Calculated properties

SnMn7 in Fm-3m, #225 was studied in r²SCAN, where its formation energy per atom equals 0.12 eV/atom. Within r²SCAN+D3(BJ)-ATM, C14H14Br2N2OZn in P-1, #2 is found to have a formation energy per atom of -0.23 eV/atom. NbTiSb in I4mm, #107 was studied in HSE06, where its formation energy per atom equals -0.43 eV/atom. Within HSE06, ZnAg4Hf in F-43m, #216 (remark: doubtful: it includes the strain energy of another functional's geometry) is found to have a formation energy per atom of 0.20 eV/atom. Within PBEsol, Sn2NiAg5 in R3m, #160 is found to have a formation energy per atom of 0.01 eV/atom. Within BEEF-vdW, Sc4PSe3 in I4/mmm, #139 is found to have a formation energy per atom of -1.58 eV/atom. As measured, La2Al2O6 (R-3c) has a formation enthalpy of -3588 kJ/mol, or -3.7185 eV/atom (298 K). cubic lanthanum aluminate in Pm-3m, #221 was studied in r²SCAN, where its formation energy per atom equals -3.68 eV/atom. Within MACE-MPA-0 (machine-learned potential), InB6As3Sb4 in R3m is found to have a formation energy per atom of 0.26 eV/atom. Within MACE-MPA-0 (machine-learned potential), MgScIr4 in F-43m is found to have a formation energy per atom of -0.48 eV/atom. Within PBEsol, Fe2CoMo in P4/mmm, #123 is found to have a formation energy per atom of -0.01 eV/atom. YHf2Al4 in I4/mmm was studied in MACE-MPA-0 (machine-learned potential), where its formation energy per atom equals -0.44 eV/atom. Fe3Au5 in Cmmm was studied in PET-OMat-S (machine-learned potential), where its formation energy per atom equals 0.14 eV/atom. Within PBEsol, HfZrLiCuSn4 in Pmm2 is found to have a formation energy per atom of -0.38 eV/atom. Within PBEsol, AlCu8 in I4/mmm, #139 is found to have a formation energy per atom of -0.09 eV/atom. In experiments on HNiO2 (phase not stated), the formation enthalpy is -391.2 kJ/mol (298 K). HNiO2 in Pmn21, #31 was studied in BEEF-vdW (remark: doubtful: it includes the strain energy of another functional's geometry), where its formation energy per atom equals -0.80 eV/atom. Co2NiGe2 in Pmma, #51 was studied in PBEsol, where its formation energy per atom equals -0.32 eV/atom. Within optB86b-vdW, SnTaSi4CGe5 in R3, #146 (remark: doubtful: it includes the strain energy of another functional's geometry) is found to have a formation energy per atom of 0.40 eV/atom. Cr3NbCN3 in P3m1, #156 was studied in HSE06 (remark: doubtful: it includes the strain energy of another functional's geometry), where its formation energy per atom equals -0.04 eV/atom. Mn2SiGe in P21 was studied in LDA (remark: doubtful: it includes the strain energy of another functional's geometry), where its formation energy per atom equals -0.32 eV/atom. Within PBEsol, RuAgCo2Al4 in I4/mmm is found to have a formation energy per atom of -0.48 eV/atom. Within PBEsol, Fe2Ca6O in Fm-3m, #225 is found to have a formation energy per atom of -0.19 eV/atom. NiIrSr in Imma, #74 was studied in PBEsol, where its formation energy per atom equals -0.15 eV/atom. Within SevenNet-l3i5 (machine-learned potential), Cu2MgGeS2Te2 in C2 is found to have a formation energy per atom of -0.42 eV/atom. Sn2VTaSe8 in P-1, #2 was studied in PET-OMat-S (machine-learned potential) (remark: doubtful: it includes the strain energy of another functional's geometry), where its formation energy per atom equals -0.49 eV/atom. Within LDA, Ru2CeMgP2 in P-3m1, #164 is found to have a formation energy per atom of -0.78 eV/atom. Within PBEsol, GaSr3 in P4/mmm, #123 is found to have a formation energy per atom of -0.19 eV/atom. Within r²SCAN, Ca2Au2Cd3 in C2/m is found to have a formation energy per atom of -0.56 eV/atom. Within PBEsol, MnCo7 in I4/mmm is found to have a formation energy per atom of 0.11 eV/atom. Within SCAN, Ni7W in P-6m2, #187 (remark: doubtful: it includes the strain energy of another functional's geometry) is found to have a formation energy per atom of 0.05 eV/atom. Within PBEsol, Fe8VHf3 in R3m, #160 (remark: doubtful) is found to have a formation energy per atom of -0.28 eV/atom. IrTa in Cmcm, #63 was studied in r²SCAN+rVV10 (remark: doubtful: it includes the strain energy of another functional's geometry), where its formation energy per atom equals -0.65 eV/atom. Within PET-OMAD-S (machine-learned potential), HfW2Si2C5 in R3m is found to have a formation energy per atom of 0.24 eV/atom.